1. SrAl2P2 (space group #194): PBEsol+D3 lowest q = 0 optical phonon frequency ν_opt (minus sign if imaginary) 52.03 cm-1
2. ScFeSb (space group #186), spin-paired calculation: r²SCAN (remark: doubtful: it includes the strain energy of another functional's geometry) energy difference E − E(FM start) 558.9 meV per Fe atom